Formula & Space group & Case & Method & Remark & Result \\
\hline
AuAgPd$_{2}$In$_{2}$ & Cm, no. 8 & - & r2SCAN meta-GGA & - & cell volume per atom 17.5 Å³/atom \\
Sr$_{2}$HfPbO$_{6}$ & P2$_{1}$/c, no. 14 & Cl$_{\mathrm{O}}$ (site 2 of 3), substitution level 1/24 & AM05 & - & calculated electronic gap between occupied and empty levels 0.000 eV \\
Ba$_{2}$Sr$_{2}$Zn & - & (001)-cut slab, film thickness ~13 Å, plane indexed on the ordered lattice, La replacing the outermost Sr atoms & HSE06 hybrid DFT & - & calculated band gap E$_{g}$ 0.00 eV \\
Mn$_{2}$TiSe$_{4}$ & P1, no. 1 & I$_{\mathrm{Se}}$ (next to 3 Mn and 1 Ti), substitution level 1/20 & r2SCAN meta-GGA & - & electronic density of states near the Fermi level (within about 0.4 eV) 0.351 states/eV per atom; spin polarization near the Fermi level 65.17 %; total magnetization of the cell 50.99 μB; highest spin moment of any atom 4.484 μB \\
KRhF$_{6}$ & R$\bar{3}$m, no. 166 & (11$\bar{2}$0) surface, 11.3 Å slab & r2SCAN meta-GGA & doubtful: the smearing may have much effect on the result & valence band maximum below the vacuum level 8.23 eV \\
RhNi$_{4}$Cu$_{4}$ & I4/mmm, no. 139 & (100) surface, 7.6 Å slab & DFT (PBEsol) & - & work function Φ 4.60 eV \\
HfZr$_{4}$Zn & P4/mmm, no. 123 & - & MACE-MPA-0 (machine-learned potential) & without LO-TO splitting & highest optical phonon frequency at Γ 155 cm-1 \\
ScAu$_{2}$Zn & Fm$\bar{3}$m, no. 225 & Ta$_{\mathrm{Sc}}$, substitution level 1/8 & LDA+SOC & - & electronic density of states near the Fermi level (within about 0.4 eV) 0.446 states/eV per atom \\
InSiTe$_{3}$ & P$\bar{3}$1m, no. 162 & - & r²SCAN+rVV10 & - & cell volume per atom 31.4 Å³/atom \\
Sr2CuP2O8 & C2/m & (001) surface, 12.6 Å film & HISS & not the ground state & net magnetic moment μ 0.08 μB/atom \\
Ag$_{2}$Cu$_{5}$ & R$\bar{3}$m, no. 166 & - & vdW-DF2 & doubtful: it includes the strain energy of another functional's geometry & heat of formation 0.18 eV/atom \\
Sc$_{5}$GaN$_{6}$ & C2/m, no. 12 & (010) surface, 4.7 Å slab & HSE06 hybrid DFT & - & calculated E$_{g}$ (direct) 0.479 eV \\
La$_{4}$Pt & I4/m, no. 87 & O$_{\mathrm{i}}$ (q = 0), 25-atom host supercell & r²SCAN+D3(BJ)-ATM & - & electronic density of states near the Fermi level (within about 0.4 eV) 1.133 states/eV per atom \\
Ti2MnF9 & P-3m1 & - & DFT (PBEsol) & - & elastic constant C$_{13}$ 79.31 GPa; elastic constant C$_{33}$ 115.7 GPa; elastic constant C$_{44}$ 59.93 GPa; highest spin moment of any atom 4.292 μB; ν$_{H}$ 0.333 \\
Sr$_{2}$ScPd$_{7}$P$_{3}$ & I$\bar{4}$m2, no. 119 & V$_{\mathrm{P}}$ (q = 0) (4-fold site), 26-site supercell, all Δμ = 0 relative to the elemental phases & DFT (PBEsol) & - & ΔE$_{f}$ 3.01 eV \\
CsCl-type CoGa & - & Pd$_{\mathrm{Co}}$, substitution level 1/16 & vdW-DF-cx & - & electronic density of states near the Fermi level (within about 0.4 eV) 0.609 states/eV per atom; spin polarization near the Fermi level 10.15 %; total magnetization of the cell 2.727 μB; highest spin moment of any atom 0.262 μB \\
Fe$_{2}$PtNi & R$\bar{3}$m, no. 166 & - & EAM (force field) & - & Voigt–Reuss–Hill shear modulus 42.69 GPa; E$_{VRH}$ 117.5 GPa; elastic constant C$_{11}$ 258.7 GPa; elastic constant C$_{12}$ 130.2 GPa; elastic constant C$_{13}$ 96.60 GPa; elastic constant C$_{33}$ 267.2 GPa \\
Sr$_{2}$CeO$_{4}$ & Pbam, no. 55 & (100) surface, 15.2 Å slab & SevenNet-0 (machine-learned potential) & - & surface energy γ 0.97 J/m² \\
Mn3Fe8Si5 & Pm-3m & - & HSE06 hybrid DFT & - & cell volume per atom 10.5 Å³/atom \\
LaScZn$_{2}$ & P4/mmm, no. 123 & (110) surface, 9.7 Å slab & HSE06 hybrid DFT & - & work function Φ 3.35 eV \\
Cs$_{2}$AgRhF$_{6}$ & Fm$\bar{3}$m, no. 225 & (110) surface, 6.2 Å slab & r2SCAN meta-GGA & - & E$_{vac}$ − E$_{CBM}$ 3.79 eV \\
BaSrInGaO$_{5}$ & Cm, no. 8 & - & rMS-RPBEl & doubtful: it includes the strain energy of another functional's geometry & heat of formation -2.08 eV/atom \\
Ba$_{5}$SeS$_{3}$Te & Cm, no. 8 & - & PET-OMAD-S (machine-learned potential) & - & v$_{t}$ (polycrystal) 2.130 km s⁻¹; Debye characteristic temperature from elastic data 216.6 K \\
TiW$_{5}$Al$_{2}$ & P$\bar{4}$m2, no. 115 & - & HSE12s & - & calculated band gap E$_{g}$ 0.00 eV \\